{"compound": "Pd₂IrTe₂", "space_group": "Ibam, No. 72", "method": "DFT (r2SCAN)", "Pd-4d N(EF) per eV per Pd atom": 0.24, "Ir-5d N(EF) per eV per Ir atom": 0.35, "Te-5s N(EF) per eV per Te atom": 0.018, "Te-5p N(EF) per eV per Te atom": 0.26}
{"compound": "Sr₂Cu₄Ga₃Sn", "space_group": "P-4m2, No. 115", "method": "DFT (r2SCAN)", "Sr-4d N(EF) per eV per Sr atom": 0.51, "Cu-3d N(EF) per eV per Cu atom": 0.11, "Ga-4s N(EF) per eV per Ga atom": 0.051, "Ga-4p N(EF) per eV per Ga atom": 0.62, "Sn-5s N(EF) per eV per Sn atom": 0.049, "Sn-5p N(EF) per eV per Sn atom": 0.32}
{"compound": "MgFeP", "space_group": "Pnma, No. 62", "method": "DFT (r2SCAN)", "Fe-3d N(EF) per eV per Fe atom": 0.69, "P-3p N(EF) per eV per P atom": 0.16}
{"compound": "SrAg3Ga2", "space_group": "C2/m", "method": "DFT (r2SCAN)", "Sr-4d N(EF) per eV per Sr atom": 0.51, "Ag-4d N(EF) per eV per Ag atom": 0.069, "Ga-4s N(EF) per eV per Ga atom": 0.044, "Ga-4p N(EF) per eV per Ga atom": 0.71}
{"compound": "Y₄Ga₆Al₇", "space_group": "Im-3m, No. 229", "method": "DFT (r2SCAN)", "Y-4d N(EF) per eV per Y atom": 0.46, "Ga-4s N(EF) per eV per Ga atom": 0.083, "Ga-4p N(EF) per eV per Ga atom": 0.29, "Al-3p N(EF) per eV per Al atom": 0.17}
{"compound": "MgIn₄Ga", "space_group": "C2/m, No. 12", "method": "DFT (r2SCAN)", "In-5s N(EF) per eV per In atom": 0.13, "In-5p N(EF) per eV per In atom": 0.29, "Ga-4s N(EF) per eV per Ga atom": 0.11, "Ga-4p N(EF) per eV per Ga atom": 0.32}
{"compound": "YCdZn", "space_group": "P-62m", "method": "DFT (r2SCAN)", "Y-4d N(EF) per eV per Y atom": 1.15, "Cd-4d N(EF) per eV per Cd atom": 0.011, "Zn-3d N(EF) per eV per Zn atom": 0.009}
{"compound": "La₃PtGa₃", "space_group": "Imm2, No. 44", "method": "DFT (r2SCAN)", "La-5d N(EF) per eV per La atom": 1.12, "La-4f N(EF) per eV per La atom": 0.11, "Pt-5d N(EF) per eV per Pt atom": 0.39, "Ga-4s N(EF) per eV per Ga atom": 0.025, "Ga-4p N(EF) per eV per Ga atom": 0.71}
{"compound": "Sc2MnPd9", "space_group": "P4/mmm", "method": "DFT (r2SCAN)", "Sc-3d N(EF) per eV per Sc atom": 0.51, "Mn-3d N(EF) per eV per Mn atom": 0.30, "Pd-4d N(EF) per eV per Pd atom": 0.66}
{"compound": "Sc₂Mg₂Ni", "space_group": "I4/mmm, No. 139", "method": "DFT (r2SCAN)", "Sc-3d N(EF) per eV per Sc atom": 0.53, "Ni-3d N(EF) per eV per Ni atom": 0.41}
{"compound": "Hf₂Rh₅Ge", "space_group": "Pbam, No. 55", "method": "DFT (r2SCAN)", "Hf-5d N(EF) per eV per Hf atom": 0.12, "Rh-4d N(EF) per eV per Rh atom": 0.57, "Ge-4s N(EF) per eV per Ge atom": 0.021, "Ge-4p N(EF) per eV per Ge atom": 0.12}
{"compound": "Ca2Au5Zn12", "space_group": "R-3m", "method": "DFT (r2SCAN)", "Ca-3d N(EF) per eV per Ca atom": 0.57, "Au-5d N(EF) per eV per Au atom": 0.064, "Zn-3d N(EF) per eV per Zn atom": 0.006}
{"compound": "Mg₅Ag₆Au", "space_group": "Immm, No. 71", "method": "DFT (r2SCAN)", "Ag-4d N(EF) per eV per Ag atom": 0.028, "Au-5d N(EF) per eV per Au atom": 0.056}
{"compound": "La₂Pt₄In₃", "space_group": "Cmce, No. 64", "method": "DFT (r2SCAN)", "La-5d N(EF) per eV per La atom": 0.62, "La-4f N(EF) per eV per La atom": 0.078, "Pt-5d N(EF) per eV per Pt atom": 0.29, "In-5s N(EF) per eV per In atom": 0.047, "In-5p N(EF) per eV per In atom": 0.43}
{"compound": "CrPd₁₄Bi", "space_group": "P4/mmm, No. 123", "method": "DFT (r2SCAN)", "Cr-3d N(EF) per eV per Cr atom": 1.82, "Pd-4d N(EF) per eV per Pd atom": 1.21, "Bi-6s N(EF) per eV per Bi atom": 0.11, "Bi-6p N(EF) per eV per Bi atom": 0.30}
{"compound": "FeNiPd₄", "space_group": "C2/m, No. 12", "method": "DFT (r2SCAN)", "Fe-3d N(EF) per eV per Fe atom": 0.73, "Ni-3d N(EF) per eV per Ni atom": 1.07, "Pd-4d N(EF) per eV per Pd atom": 0.54}
{"compound": "LaZn₂Al₆", "space_group": "P4/mmm, No. 123", "method": "DFT (r2SCAN)", "La-5d N(EF) per eV per La atom": 1.08, "La-4f N(EF) per eV per La atom": 0.12, "Zn-3d N(EF) per eV per Zn atom": 0.017, "Al-3p N(EF) per eV per Al atom": 0.36}
{"compound": "Ba₂In₄Ga₃Ge", "space_group": "P-4m2, No. 115", "method": "DFT (r2SCAN)", "Ge-4p N(EF) per eV per Ge atom": 0.27}
{"compound": "CaAgSn₂Te₄", "space_group": "P2/m, No. 10", "method": "r²SCAN+rVV10", "Ag-4d N(EF) per eV per Ag atom": 0.078, "Ca-3d N(EF) per eV per Ca atom": 0.092, "Sn-5s N(EF) per eV per Sn atom": 0.20, "Sn-5p N(EF) per eV per Sn atom": 0.043, "Te-5s N(EF) per eV per Te atom": 0.008, "Te-5p N(EF) per eV per Te atom": 0.29}
{"compound": "Sc₂ZrPd₄Ge₄", "space_group": "Immm, No. 71", "method": "DFT (r2SCAN)", "Sc-3d N(EF) per eV per Sc atom": 0.75, "Zr-4d N(EF) per eV per Zr atom": 1.31, "Pd-4d N(EF) per eV per Pd atom": 0.40, "Ge-4s N(EF) per eV per Ge atom": 0.020, "Ge-4p N(EF) per eV per Ge atom": 0.44}
{"compound": "Y3CSb", "space_group": "P4/mbm", "method": "DFT (r2SCAN)", "Y-4d N(EF) per eV per Y atom": 1.04, "C-2p N(EF) per eV per C atom": 0.13, "Sb-5s N(EF) per eV per Sb atom": 0.014, "Sb-5p N(EF) per eV per Sb atom": 0.060}
{"compound": "HfZr3Sb4", "space_group": "R3", "method": "DFT (r2SCAN)", "Hf-5d N(EF) per eV per Hf atom": 0.59, "Zr-4d N(EF) per eV per Zr atom": 0.67, "Sb-5s N(EF) per eV per Sb atom": 0.014, "Sb-5p N(EF) per eV per Sb atom": 0.12}
{"compound": "Ca₂Ir₂Ga", "space_group": "C2/c, No. 15", "method": "DFT (r2SCAN)", "Ca-3d N(EF) per eV per Ca atom": 0.16, "Ir-5d N(EF) per eV per Ir atom": 0.68, "Ga-4s N(EF) per eV per Ga atom": 0.050, "Ga-4p N(EF) per eV per Ga atom": 0.45}
{"compound": "LaCo₂In₅", "space_group": "Immm, No. 71", "method": "DFT (r2SCAN)", "La-5d N(EF) per eV per La atom": 0.28, "La-4f N(EF) per eV per La atom": 0.11, "Co-3d N(EF) per eV per Co atom": 0.97, "In-5s N(EF) per eV per In atom": 0.032, "In-5p N(EF) per eV per In atom": 0.21}
{"compound": "V₁₂ZnGe₃", "space_group": "Pmmm, No. 47", "method": "DFT (r2SCAN)", "V-3d N(EF) per eV per V atom": 1.16, "Zn-3d N(EF) per eV per Zn atom": 0.034, "Ge-4s N(EF) per eV per Ge atom": 0.017, "Ge-4p N(EF) per eV per Ge atom": 0.15}
{"compound": "ZnSc₄N₂S", "space_group": "P-6m2, No. 187", "method": "DFT (r2SCAN)", "Zn-3d N(EF) per eV per Zn atom": 0.014, "Sc-3d N(EF) per eV per Sc atom": 0.78, "N-2p N(EF) per eV per N atom": 0.057, "S-3p N(EF) per eV per S atom": 0.038}
{"compound": "CaLa₃Ru", "space_group": "Pmmm, No. 47", "method": "DFT (r2SCAN)", "Ca-3d N(EF) per eV per Ca atom": 0.57, "La-5d N(EF) per eV per La atom": 1.10, "La-4f N(EF) per eV per La atom": 0.089, "Ru-4d N(EF) per eV per Ru atom": 0.24}
{"compound": "Na₅Ce₃O₈", "space_group": "R-3m, No. 166", "method": "r²SCAN+U", "Ce-5d N(EF) per eV per Ce atom": 0.010, "Ce-4f N(EF) per eV per Ce atom": 3.07, "O-2p N(EF) per eV per O atom": 0.006}
{"compound": "LiCrAsO", "space_group": "Pmma, No. 51", "method": "DFT (r2SCAN)", "Cr-3d N(EF) per eV per Cr atom": 0.23, "As-4s N(EF) per eV per As atom": 0.003, "As-4p N(EF) per eV per As atom": 0.079, "O-2p N(EF) per eV per O atom": 0.073}
{"compound": "TaMoPt₂", "space_group": "P4/mmm, No. 123", "method": "DFT (r2SCAN)", "Ta-5d N(EF) per eV per Ta atom": 0.51, "Mo-4d N(EF) per eV per Mo atom": 1.69, "Pt-5d N(EF) per eV per Pt atom": 0.53}
{"compound": "La₂MnZnC", "space_group": "P4/mmm, No. 123", "method": "DFT (r2SCAN)", "La-5d N(EF) per eV per La atom": 1.00, "La-4f N(EF) per eV per La atom": 0.11, "Mn-3d N(EF) per eV per Mn atom": 0.52, "Zn-3d N(EF) per eV per Zn atom": 0.016, "C-2p N(EF) per eV per C atom": 0.19}
{"compound": "BaGaGe", "space_group": "P-6m2, No. 187", "method": "DFT (r2SCAN)", "Ba-5d N(EF) per eV per Ba atom": 0.65, "Ga-4s N(EF) per eV per Ga atom": 0.042, "Ga-4p N(EF) per eV per Ga atom": 0.30, "Ge-4s N(EF) per eV per Ge atom": 0.033, "Ge-4p N(EF) per eV per Ge atom": 0.19}